Simulation summary

Q: What does PBEsol ΔSCF on r2SCAN+rVV10 geometries give for an N atom (bonded to H and 2 Si) of intact adsorbed SiMe3(NHSiMe3) on (2×2)-O_hcp/Ru(0001) at θ_O = 0.25 (surface coverage 0.99 nm⁻²) (remark: its lab check passed, but had no case like this)?
A: The N 1s core-level binding energy (CLBE, Fermi-level reference, aligned to one measured peak) is 397.54 eV.